Simulation summary

With GGA-PBEsol, we obtain for P substituting for Cu at the coincidence interface of Al-terminated θ-CuAl2(001) with TiN(001) (1 solute per 0.72 nm², 1:4 surface unit cell match, twist angle 0°, TiN strain 0.3% and 0.3%) (remark: not checked against measurements; an idealized interface, with no sites tried inside the TiN; the solute relaxes over 1 Å off that site) an E_seg,min (from a substitutional site in bulk CuAl2, negative if bound) of 0.19 eV.
Calculations on the reaction Ru(chd)(CO)3 → C9H7O3Ru* + H* (by C-H scission, on the surface's metal atoms; Ru(chd)(CO)3 = tricarbonyl(1,3-cyclohexadiene)ruthenium) at a full inhibitor layer of acetylacetone (enol) (bound by Hacac → C5H7O2* + ½ H2; 3.4 per nm²), less one molecule per cell, on bare TiN(100) (1.78 nm² cell) with rev-vdW-DF2//r2SCAN+rVV10 (remark: not checked against measurements; from a constrained structure, not a true saddle) yield a transition-state level, with the zero of energy at the separated reactants of 1.95 eV and a change in transition-state energy due to the inhibitor (inhibited − uninhibited, most favorable site on each) of 1.80 eV.
Calculations on a S-for-O substitution in monoclinic IGZO (InGaZnO4) (#10) (cation-ordered structure, O site coordinated by 1 Ga + 3 In, average distance 2.15 Å, total magnetic moment 1 μB for q = +5 and 0 μB for q = +4, metastable configuration for q = +4) with HISS (remark: it has rearranged away from the named sites; one charge is never the lowest (negative U); an unsure charge correction; such values missed their lab check) yield a ΔE_rel at q = +5, initial geometry q = +4 of 1.26 eV, a S (q = +5, from the q = +4 geometry) of 34, an accepting-mode phonon energy ħΩ for charge state +5, along the +5/+4 configuration coordinate of 33 meV, a ΔE_rel at q = +4, initial geometry q = +5 of 1.86 eV, a S (q = +4, from the q = +5 geometry) of 44 and an accepting-mode phonon energy ħΩ for charge state +4, along the +5/+4 configuration coordinate of 40 meV.
Calculations on a Mo-for-Si substitution in hafnon (hafnium silicate) with r2SCAN with HSE06 band edges (remark: a further charge may be stable) yield a maximum stable charge state, q_max of 2 e.
With r²SCAN, we obtain for a C–Ga defect pair (C(Si)–Ga(Si)) in α-quartz silica (charge 0, C1 symmetry, local vibrational mode: the highest of 2, mainly a stretch of O-C) (remark: its lab check passed, but had no case like this) a harmonic frequency of 1634 cm^-1, a harmonic frequency with ¹³C substituted for ¹²C at the defect C atom of 1592 cm^-1 and an ω_harm (¹⁶O→¹⁸O, one O at 1.24 Å from defect C) of 1609 cm^-1.
With B3LYP-D4/C-PCM, we obtain for the first intermediate in the aqueous cleavage of the Si-N bond of Si(NH2)(OH)2-NH2 (a cluster model of silicon nitride) by F⁻ (3 further explicit waters, etchant at 1 mol/L, associative path; at this point: adduct) a Si-N bond distance (bond to the leaving group) of 1.760 Å, a d(Si–F) of the new bond of 1.771 Å and an angle subtended at the central atom by the added group and the leaving group of 88 °.
With rev-vdW-DF2//r2SCAN+rVV10, we obtain for tetrakis(dimethylamido)hafnium adsorbed on a full inhibitor layer of aniline (bound by aniline → aniline*; 1.8 per nm²) on bare Pt(111) (1.67 nm² cell) (remark: not checked against measurements) an energy of molecular adsorption, with negative values meaning bound of -1.00 eV.
Calculations on a N-for-O substitution in alpha-quartz germanium dioxide (#152) (most favourable atomic arrangement for each defect charge) with HSE (remark: the supercell may bias an open shell's anisotropy; not checked against measurements) yield a formation energy relative to the unstrained crystal at -1.5% hydrostatic volume strain, defect charge 0 of 7 meV, a formation energy relative to the unstrained crystal at +1.5% hydrostatic volume strain, defect charge 0 of -7 meV, an E_form(ε_biax = -2%) − E_form(ε_biax = 0), (001) plane, q = 0 of 16 meV, an E_form(ε_biax = +2%) − E_form(ε_biax = 0), (001) plane, q = 0 of -16 meV, a change in defect formation energy at -1% strain under uniaxial stress along [100] for charge state 0, most favorable orientation of -4 meV and a change in defect formation energy at +1% strain under uniaxial stress along [100] for charge state 0, most favorable orientation of -14 meV.
With transition-state theory on HSE06-D3(BJ)//r2SCAN+rVV10, we obtain for bis(2,4-dimethylpentadienyl)ruthenium adsorbed on Si(100) (2×1) reconstructed surface with every dimer atom capped by one H (A = 1.18 nm² per cell) (remark: not checked against measurements; crowded by its periodic images) an Arrhenius activation energy Ea,des for desorption of the intact molecule, T = 250 °C of 0.62 eV, a lg(k_des/s⁻¹), molecular desorption, T = 150 °C of 10.0, a lg(k_des/s⁻¹), molecular desorption, T = 250 °C of 11.4, a lg(k_des/s⁻¹), molecular desorption, T = 350 °C of 12.4 and a lg(k_des/s⁻¹), molecular desorption, T = 450 °C of 13.0.
With ωB97M-V//ωB97X-D3(BJ), we obtain for the gas-phase electron-impact dissociative ionization e + ZnH(SiH3) → Zn(SiH3)⁺ + H + 2e (remark: not checked against measurements) a thermodynamic threshold energy at 0 K of 10.05 eV.
With r²SCAN, we obtain for polar orthorhombic Hf0.5Zr0.5O2 (space group 29) with cation-site Tb at 12.5% and compensating O vacancies on 3.12% of the O sublattice (σ = 0, Hf14Zr14Tb4O62 SQS (one configuration), monodomain, direction 1 = longest axis, direction 3 = +P defined from the fluorite structure) (remark: not checked against measurements) a piezoelectric stress coefficient e31 of -0.31 C m⁻², a piezoelectric stress coefficient e32 of -1.12 C m⁻², a piezoelectric stress coefficient e15 of 0.16 C m⁻² and a piezoelectric stress coefficient e24 of 0.71 C m⁻².
With rev-vdW-DF2, we obtain for the reaction Ir(EtCp)(chd)* + O* → Ir(cyclo[CH2CHCHCHCHCH])(EtCp)* + OH* on Ir(211) (chd: 1,3-cyclohexadiene) (remark: this method puts whole depositions too far uphill) a ΔE of reaction with adsorbates at infinite separation of -1.01 eV.
With r2SCAN+rVV10, we obtain for an anatase cell of 8 TiO2 units with 1 Y and 1 Sb occupying Ti positions (lowest-energy config. found, stress σ = 0, s.g. P1, ideal anatase axes a ≤ b) (remark: not checked against measurements) an a-axis length of 3.785 Å, a b lattice parameter of 3.840 Å, a lattice parameter c of 10.113 Å, a formula unit volume Vfu of 36.76 Å³ and a largest deviation of α, β or γ from 90° of 0.5 °.
Calculations on the reaction SiMe3(NEt2) → C7H18NSi* + H* (by C-H scission; SiMe3(NEt2) = (diethylamino)trimethylsilane) on clean Mo(110) surface (supercell area 1.12 nm², p_gas = 10 Pa) with transition-state theory on optB88-vdW//r2SCAN+rVV10 (remark: r2SCAN+rVV10 missed its lab check on sticking probabilities) yield an activation energy of the reaction from the adsorbed state, from the local Arrhenius slope at 250 °C of 0.34 eV, a common logarithm of the forward reaction rate coefficient (per second, from the adsorbed state) at 250 °C of 9.5, a log10 kr (reverse reaction, kr in s⁻¹) at 250 °C of 4.3 and a decadic logarithm of the reaction probability per incident molecule at 250 °C of -0.2.
Calculations on the gas-phase reaction Fe(CO)4(NH3) → Fe(CO)3(NH3) + CO with PBE0-D3(BJ) yield a Fe-L bond length in the reactant (L = leaving ligand, bound through C) of 1.786 Å, a total Wiberg-Mayer bond index to the leaving ligand of 0.82, a relaxed bond force constant k_relaxed for the bond that dissociates of 279 N/m, a q_Bader(leaving ligand) in the reactant of -0.26 e and a ΔE_elec for dissociation into unrelaxed fragments of 222 kJ/mol.
Calculations on the gas-phase dissociative electron attachment e⁻ + SeMe(SH) → Se(SH) + CH3⁻ with r2SCAN-D4//ωB97X-D3(BJ) (remark: not checked against measurements) yield a thermodynamic threshold energy at 0 K of 2.27 eV.